First-principles data

We ran r²SCAN on interstitial Ga (Ga_i) in Fe5Ga in Cmmm and found that its volume that one added Ga atom takes up is 22.0 Å³ and its change of the cell's net moment with one Ga atom added is -0.94 μB.